Computed values

[GGA-PBEsol] ScIrGa2 in Cmcm, uniaxial [010] strain of -1.5% (remark: without LO-TO splitting): highest optical phonon frequency at Γ = 240 cm⁻¹
[GFN1-xTB (tight binding)] AgCu8 in I4/mmm (remark: without LO-TO splitting): highest optical phonon frequency at Γ = 152 cm⁻¹
[PET-MAD-S 1.6 (machine-learned potential)] TlMgRhI6 in P312 (remark: without LO-TO splitting): highest optical phonon frequency at Γ = 212 cm⁻¹
[SevenNet-l3i5 (machine-learned potential)] La3LuCu4O4 in I4mm (remark: without LO-TO splitting): highest optical phonon frequency at Γ = 562 cm⁻¹